compound & symmetry & system & theory & net spin on all the Al atoms [electrons] & net spin on all the Ge atoms [electrons] & net spin on all the Mg atoms [electrons] & net spin on all the N atoms [electrons] \\
\hline
wurtzite AlN & P6$_3$mc & substitutional Ge impurity at the Al site next to a substitutional Mg impurity at the Al site, charge +1, spin 1/2, about Cs symmetry & PBEsol on HSE06 geometries & 0.01 & 0.00 & 0.02 & 0.96 \\